We ran harmonic transition-state theory on r2SCAN+rVV10//rev-vdW-DF2 on the step BH3* + Cl* → BH2* + HCl* on Mo(110) with a preadsorbed Cl coverage of 8.9 nm⁻² (surface cell area 1.12 nm²) (remark: the same calculation in rev-vdW-DF2 missed its lab check on clean surfaces' barriers; the layer rearranges into a higher form than its reference, and a lower one may exist) and found that its base-10 logarithm of the per-site forward rate constant in s⁻¹ at 200 °C and unit coverages is -0.5, its base-10 logarithm of the per-site forward rate constant in s⁻¹ at 300 °C and unit coverages is 2.0, its base-10 logarithm of the per-site forward rate constant in s⁻¹ at 400 °C and unit coverages is 3.8 and its common logarithm of the rate constant of the back reaction in s⁻¹ per site, at 300 °C and unit coverages is 5.0. We ran harmonic transition-state theory on RPBE//rev-vdW-DF2 on the reaction RuO(Me-amd)* → RuO* + Me-amd* on Ru(10-11) (Me-amd: N,N'-dimethylacetamidinate) and found that its log10(k1/s⁻¹), forward step, T = 200 °C is 13.0, its log10(k1/s⁻¹), forward step, T = 300 °C is 13.1, its log10(k1/s⁻¹), forward step, T = 400 °C is 13.1 and its common logarithm of the rate constant of the back reaction in s⁻¹ per site, at 300 °C and unit coverages is 10.9. We ran harmonic transition-state theory on RPBE//rev-vdW-DF2 on the surface step Rh(C2H5)(CO)2* + H* → Rh(CO)2* + C2H6* on the (111) face of rhodium and found that its base-10 logarithm of the per-site forward rate constant in s⁻¹ at 200 °C and unit coverages is 6.3, its base-10 logarithm of the per-site forward rate constant in s⁻¹ at 300 °C and unit coverages is 7.9, its base-10 logarithm of the per-site forward rate constant in s⁻¹ at 400 °C and unit coverages is 8.9 and its common logarithm of the rate constant of the back reaction in s⁻¹ per site, at 300 °C and unit coverages is 5.6.